Calculated properties

Within RPBE//rev-vdW-DF2, the reaction Rh(MeCp)(chd)* + H* → Rh(chd)* + MeCpH* on Rh(211) precovered with 11.2 H per nm² (1.78 nm² cell, MeCpH: 1-methylcyclopentadiene, chd: 1,3-cyclohexadiene) (remark: the clean surface's value is doubtful; the barrier may be too low, as DFT didn't follow the whole path; only an estimate, as no saddle converged; the clean surface's cell may differ in width) is found to have an E_TS(covered) − E_TS(clean), both relative to the gas phase of 1.08 eV. Within HSE06-D3(BJ)//r²SCAN+rVV10, the ligand transfer O* + BBr3 → O-BBr2* + Br*, which hands Br to a top Mg atom (originally bonded to 5 O) on clean MgO(100) (lateral cell area of 1.41 nm²) (remark: not checked against measurements; the ligand ends on another atom) is found to have a reaction energy from the separated reactants to the product of -2.09 eV. Within HSE06 on r²SCAN geometries, an O atom (bonded to 1 In, 1 Ga and 1 Zn; 3.98 Å from the defect) at an O vacancy holding one H (charge -1; as H on metal; the missing O was bonded to 1 In and 2 Zn; nearest metals Zn at 1.2 Å, In at 1.8 Å, Zn at 2.0 Å, Zn at 3.2 Å and Zn at 3.3 Å) in In-Ga-Zn oxide (amorphous, 2:1:3 metal atomic ratio) (remark: such values missed their lab check; a learned potential made the glass; it may ionize in a larger cell; metals trap two of the electrons, and in HSE06 such forms are almost never as stable as charge +1) is found to have a ¹⁷O NMR quadrupolar coupling parameter C_Q of 5.29 MHz. Within r²SCAN on r²SCAN+rVV10 geometries, a C atom (in C6H16N2Zr; bonded to 3 H and C; one of 2 alike) of the adsorbed product of the step O-H* + O-Zr(NEtMe)3* → (O)2Zr(NEtMe)2* + HNEtMe (earlier: Zr(NEtMe)4 binds at O-H and loses NEtMe as HNEtMe) on amorphous InGaZnO4 surface with OH at an areal density of 6.9 nm⁻² (coverage = 0.86/nm2) (remark: one small patch, and a learned potential made the glass; the surface is metastable, as it has a lower form; the product may have lower forms) is found to have a C Bader charge (ground state) of 0.01 e, a QTAIM charge of C in the presence of the core hole, including the hole's charge of -1.08 e, a Bader electrons gained by the adsorbate upon core-hole creation (overestimates the charge transfer) of 0.10 and an initial-state C 1s CLS range over like atoms (max − min) of 0.25 eV. The band of the Si-N stretch of NH2 bonded to Hf and Si (the lower in wavenumber of 2 such; one mode per cell) at the reacting site after the step N-H* + HfBr4 → N-HfBr3* + HBr on β-Si3N4(0001) (NH2: 6.0 nm⁻², NH: 6.0 nm⁻²) (lateral cell size 1.5 nm²) was studied in DFT (PBEsol) (remark: the product may have lower forms), where its mean bond distance of the stretching bonds equals 1.794 Å. cubic AlAs (aluminum arsenide) (space group F-43m) (uniaxial tension along [100] superimposed on a constant hydrostatic pressure of 8 GPa, other stress components relaxed, stress and strain relative to the hydrostatic state) was studied in RPBE (remark: past the first instability in r2SCAN), where its tensile Cauchy stress σ at a strain of 32.5% equals 23.5 GPa. The etch reaction CoF2(s) + 2 Hhfac(g) → Co(hfac)2(g) + 2 HF(g) of bulk CoF2 crystal (space group P42/mnm) was studied in HSE06-D3(BJ)//r²SCAN+rVV10 (remark: only r2SCAN+rVV10 has a lab check's verdict; another spin state is close in energy), where its overall reaction energy per removed atom equals 1.24 eV. Within DD-r²SCAN, Pd at the Ga position in cubic gallium(III) arsenide (total spin moment of 2 μB in the +1 charge state and 3 μB in the 0 charge state) (remark: the spin is unsure) is found to have a ΔQ in the one-dimensional configuration coordinate diagram (+1/0) of 1.48 amu^½ Å and a largest single-atom relaxation between charge states +1 and 0 of 0.05 Å. Within r²SCAN ΔSCF, an O atom (of a hydroxyl; neighbours Zn at 2.05 Å (which has 5 O), In at 2.15 Å (5 O), In at 2.21 Å (5 O); H at 0.995 Å; 0.99 Å from the defect) at interstitial H (charge -1; as a hydroxyl; nearest metals In at 2.5 Å, In at 2.5 Å, Zn at 2.5 Å, In at 2.6 Å and In at 2.7 Å) in In-Ga-Zn oxide (amorphous, 5:1:3 metal atomic ratio) (remark: a learned potential made the glass; it may ionize in a larger cell; metals trap two of the electrons, and in HSE06 such forms are almost never as stable as charge +1; includes a lasting rearrangement of the glass; without the cell's charged background, about 0.2 eV higher per unit of positive charge) is found to have an O 1s XPS binding energy shift vs. the mean over O atoms in the defect-free film of 1.23 eV. Within r2SCAN meta-GGA, an ordered alloy formed by replacing 1 out of every 8 In atoms with Mn in InP (indium(III) phosphide) (space group F-43m) (neutral In7MnP8 supercell, space group F-43m, uniaxial tension along [111], all other stress components relaxed) is found to have a tensile Cauchy stress σ at a strain of 15% of 12.4 GPa, a tensile Cauchy stress σ at a strain of 17.5% of 13.0 GPa, a tensile Cauchy stress σ at a strain of 20% of 12.8 GPa and a tensile Cauchy stress σ at a strain of 22.5% of 11.2 GPa. Within PBEsol (partly with r²SCAN force constants) + T-matrix and Boltzmann transport, Co at the Al position in wurtzite aluminum nitride (q = +1, S = 5/2, n_def = 1×10²⁰ cm⁻³, without phonon–carrier scattering, orientational average) (remark: the same calculation in r2SCAN missed its lab check on dopants that give free carriers; the defect's scattering is probably a little low; leaves out scattering by the defect's spin or reorientation) is found to have a 300 K lattice thermal conductivity with phonon MFPs boundary-limited to 20 nm of 27.9 W/(m K), a 300 K lattice thermal conductivity with phonon MFPs boundary-limited to 100 nm of 58.4 W/(m K) and a 300 K lattice thermal conductivity with phonon MFPs boundary-limited to 1000 nm of 105 W/(m K). Within r2SCAN meta-GGA, an O atom (bonded to 3 In and 1 Ga; 2.41 Å from the defect) at an O vacancy holding one H (charge -1; as H on metal; the missing O was bonded to 1 In, 1 Ga and 1 Zn; nearest metals Ga at 1.5 Å, In at 1.9 Å, Zn at 2.4 Å, Ga at 3.4 Å and Ga at 3.6 Å) in In-Ga-Zn oxide (amorphous, 2:1:1 metal atomic ratio) (remark: such values missed their lab check; a learned potential made the glass; it may ionize in a larger cell; metals trap two of the electrons, and in HSE06 such forms are almost never as stable as charge +1) is found to have a ¹⁷O NMR quadrupolar coupling parameter C_Q of 1.96 MHz and a quadrupolar asymmetry of 0.19. Within r2SCAN meta-GGA, an O atom (bonded to 4 In; 3.14 Å from the defect) at an O vacancy holding two H (charge 0; as two H on metals; the missing O was bonded to 3 In; nearest metals In at 1.8 Å, In at 2.2 Å, In at 2.3 Å, In at 3.1 Å and In at 3.3 Å) in amorphous In-Zn oxide (In:Zn = 5:1) (remark: such values missed their lab check; a learned potential made the glass; includes a lasting rearrangement of the glass) is found to have a ¹⁷O NMR quadrupolar coupling parameter C_Q of -2.48 MHz and a quadrupolar asymmetry of 0.31. Within transition-state theory with Eckart tunneling on PW6B95-D3(BJ)//ωB97X-D3(BJ), CrO2Cl2 + NH3 → Cr(NH2O)(OH)Cl2 (addition, gas phase) (remark: not checked against measurements; spin-contaminated; part of the path wasn't followed, so the barrier may be higher; one step's saddle wasn't found in DFT; needs a change of spin, so may be far slower; may be far slower at low pressure) is found to have a log10 k (k in cm³ molecule⁻¹ s⁻¹, 100 °C, singlet path, high-pressure limit) of -23.9, a log10 k (k in cm³ molecule⁻¹ s⁻¹, 200 °C, singlet path, high-pressure limit) of -21.6, a log10 k (k in cm³ molecule⁻¹ s⁻¹, 300 °C, singlet path, high-pressure limit) of -20.1 and a log10 k (k in cm³ molecule⁻¹ s⁻¹, 400 °C, singlet path, high-pressure limit) of -18.9. Within r2SCAN meta-GGA, W-doped Zn2SnO4 (P4122) with 3.12% of the Zn sites substituted (7.7×10²⁰ cm⁻³) (periodic array of neutral dopants, site beside 6 O, at the undoped r2SCAN lattice, a competing form, site symmetry 1) (remark: not checked against measurements) is found to have an energy relative to the lowest-energy form with site symmetry 2 of 0.83 eV, an average bond length around W of 2.112 Å, a smallest first-neighbour distance around tungsten of 1.828 Å, a longest W nearest-neighbor bond length of 2.334 Å and a W off-centering distance of 0.31 Å. K at the As position in alpha-arsenic(III) telluride (4i Wyckoff site, 3 Te neighbours, mean distance 2.67 Å) was studied in HSE06 hybrid DFT (remark: a lower state may be missing; a further charge may be stable; this method missed its lab check), where its upper limit of the stable charge-state range equals 0.00 e and its minimum stable charge state equals -2 e. Within DFT-LDA, Gd-doped wurtzite GaN with Gd on 33.3% of cation sites ((0001) epitaxial film, biaxial strain of +3%, alloy modelled by one Ga32Gd16N48 SQS, spatially uniform P reversal passing through hexagonal BN-like layers) (remark: the same calculation in r2SCAN+rVV10 missed its lab check; real films switch at far lower fields) is found to have an ideal coercive field from the steepest point of the switching energy profile, forward of 22.5 MV/cm and an intrinsic coercive field for backward switching, from the steepest slope of the energy path of 22.7 MV/cm. AlH(CH3)2* dissociation to AlH(CH3)* and CH3* on Al-precovered, Al-terminated Al3Ta(110) (17.2 added atoms/nm²) (simulation cell of 1.4 nm² in the surface plane) was studied in harmonic transition-state theory on rev-vdW-DF2 (remark: this method missed its lab check on clean surfaces' barriers; the barrier may be too high, as the path starts above the reactants' lowest state), where its base-10 logarithm of the forward reaction rate constant in s⁻¹ at 200 °C equals 8.1, its base-10 logarithm of the forward reaction rate constant in s⁻¹ at 300 °C equals 8.7, its base-10 logarithm of the forward reaction rate constant in s⁻¹ at 400 °C equals 9.2 and its log10 γ at 300 °C, γ = reaction probability per gas-surface collision equals 0.0. The band of the bend of OH bonded to Si (mixed with the Si-O stretch of OH bonded to Si; motion of the slab's own bonds; 3 modes per cell) at the reacting site after the step O-SiMe3* + HfCl4 → O-HfCl3* + SiMe3Cl (earlier: SiMe3(NMe2) binds at O-H and loses NMe2 as HNMe2) on hydroxylated (101) face of α-cristobalite SiO2 with 4.9 OH nm⁻² present as single silanols (lateral cell size 1.6 nm²) was studied in r²SCAN+rVV10 (remark: such values missed their lab check in r2SCAN+rVV10; the product may have lower forms; less sure, as it couples to atoms that were held), where its minimum harmonic wavenumber among the band's modes equals 859 cm^-1, its highest harmonic normal-mode frequency within the band equals 909 cm^-1, its ν̃_harm (E ⊥ surface) equals 889 cm^-1 and its harmonic vibrational frequency (E ∥ surface) equals 875 cm^-1. Li at the Ga position adjacent to Zr at the Ga position in monoclinic gallia (most stable configuration of each charge state) was studied in DD-r²SCAN (remark: its two charges lie on unlike sites or axes; not checked against measurements), where its (0/−1) defect level above the top of the valence band equals 1.98 eV, its pressure coefficient of the (0/-1) transition level relative to the valence band maximum equals 15 meV/GPa and its rate of change with pressure of E_C − E_T for the (0/-1) level equals 30 meV/GPa. Within HSE06 at r²SCAN's lattice, interstitial H next to interstitial O in HfO2 (space group Pca21) (charge -3, C1 symmetry, local vibrational mode: the highest of 4) is found to have a harmonic vibrational frequency (96-site supercell, single k-point) of 1676 cm^-1. Within r²SCAN+rVV10, a zero-bias MIM junction of FE Hf0.5Zr0.5O2(001) (Pca2_1) with W(110) on both sides (8 cation planes thick, ordered alloy, bcc W strained to fit the film, abrupt single-domain model, polarization counted from cubic fluorite, with La in place of all the outermost cations and 1/2 O removed for each outermost cation at its top interface, at the bottom electrode) (remark: this method missed its lab check; includes any change in the interface's bonding) is found to have a change in electron Schottky barrier height on polarization reversal (P away from minus toward the electrode) of -0.50 eV and an effective screening length of the metal–ferroelectric interface of -0.042 Å. Within HSE06 hybrid DFT, interstitial H near the interface of amorphous SiO2 on β-Ga2O3(010) (1.6 Å into the amorphous SiO2 from interface 2, bonded to 1 O at charge +1, bonded to 1 Ga at charge -1) (remark: one site in one model; includes a wider rearrangement of the stack; its depth differs with its charge; this method missed its lab check; includes rebonding) is found to have a ΔQ = (Σ m_i ΔR_i²)^½ between charge states +1 and -1 of 14.9 amu^½ Å. Na-for-Ta substitution in amorphous Ta4N (mean of the per-site values) was studied in RPBE on r²SCAN geometries (remark: not checked against measurements; a learned potential made the glass), where its formation energy of the substitutional atom, bulk Na and Ta references equals 2.74 eV. The etch step *GaBr + HBr(g) → *GaBr-Br + H (on 1 As), where Br is shared with Ga (HBr splitting its H-Br bond; once the site has reacted with 1 HBr) on clean In0.5Ga0.5As(110) surface (periodic slab with a lateral area of 1.46 nm²) was studied in rev-vdW-DF2//r²SCAN+rVV10 (remark: not checked against measurements; a barrierless path may exist; a higher saddle may lie on the way; the alloy is an ordered stand-in; the molecule first splits at other atoms; the saddle covers only a later part of the step), where its activation energy relative to the start of the reaction path equals 0.78 eV and its transition-state energy relative to the separated reactants equals -0.50 eV. Within r2SCAN meta-GGA, the 18 O atoms (those within 4 Å of the defect) at an O vacancy holding two H (charge 0; as two H on metals; the missing O was bonded to 4 In; nearest metals In at 2.1 Å, In at 2.2 Å, In at 2.4 Å, In at 2.6 Å and In at 3.8 Å) in In-Ga-Zn oxide (amorphous, 3:1:1 metal atomic ratio) (remark: not checked against measurements; a learned potential made the glass; the structure isn't a minimum in HSE06) is found to have a mean O 1s binding energy shift in the initial-state approximation, relative to the same atoms without the defect of -0.01 eV. Mg at the Ga position adjacent to O at the P position in zinc-blende gallium(III) phosphide (space group F-43m) (Cs-symmetric defect, net charge -2) was studied in HSE06 at r²SCAN's lattice, where its mean O–Ga distance over 2 neighbors of the defect O atom in a 64-site cell with one k-point equals 1.897 Å and its Mg–O bond length at the defect (64-site supercell, single k-point) equals 2.001 Å. Within r²SCAN on HSE06 geometries, Mo at the In position adjacent to N at the O position in bixbyite indium sesquioxide (space group Ia-3) (charge +1, spin 1/2, on the In site with 6 O at a mean 2.19 Å, about C1 symmetry, nucleus: N with 1 Mo at 1.76 Å and 3 In at 2.25 to 2.46 Å, part of the defect, 1.76 Å from the atom with the most spin) is found to have a ¹⁴N NQCC of -1.48 MHz and a spin density integrated over the atom's Voronoi cell of -0.063 electrons. Within r2SCAN meta-GGA, a Ga atom (neighbours O at 1.84, 1.87, 1.92, 1.97 and 2.06 Å; nearest metal Ga at 2.76 Å; 4.27 Å from the defect) at interstitial H (charge 0; as unbonded H; nearest metals Zn at 2.4 Å, Ga at 2.6 Å, Ga at 2.7 Å, Ga at 2.7 Å and Ga at 2.8 Å) in amorphous ternary oxide containing gallium and zinc in a mole ratio of 5 to 1 (remark: a learned potential made the glass; this form is never the stable one in HSE06) is found to have a s-projected atomic spin population (PAW sphere) of 0.001 electrons, a n_p↑ − n_p↓ within the atomic PAW sphere of 0.002 electrons and a d-projected spin population within the atomic PAW sphere of 0.001 electrons. Within r2SCAN meta-GGA, an O atom (bonded to 2 In and 1 Ga; 3.10 Å from the defect) at an O vacancy (charge 0; the missing O was bonded to 3 In and 1 Zn; nearest metals In at 1.9 Å, In at 2.2 Å, Zn at 2.5 Å, In at 2.6 Å and Ga at 3.2 Å) in amorphous In-Ga-Zn oxide (In:Ga:Zn = 4:1:1) (remark: such values missed their lab check; a learned potential made the glass) is found to have a ¹⁷O NMR quadrupolar coupling parameter C_Q of 3.77 MHz and a quadrupolar asymmetry of 0.33. the gas-phase dissociative electron attachment e⁻ + AsMe2(NEt2) → AsMe2 + NEt2⁻ was studied in PBE0-D3(BJ)//ωB97X-D3(BJ) (remark: not checked against measurements), where its 0 K thermochemical threshold energy equals 1.67 eV. Within HSE06 hybrid DFT, Zn on Al's site next to interstitial H in alpha-Al2O3 (space group R-3c) (in its lowest form at each charge) (remark: the supercell may bias an open shell's anisotropy; not checked against measurements) is found to have a min eig(P_ij), elastic dipole tensor, q = +2, E_F − E_VBM = 0 (positive for expansion) of 12.1 eV, a median eigenvalue of P_ij for q = +2 and E_F = E_v (positive = lattice expansion) of 14.3 eV and a most positive principal value of the elastic dipole tensor for charge state +2, Fermi level pinned at the VBM (positive for an expansive defect) of 26.3 eV.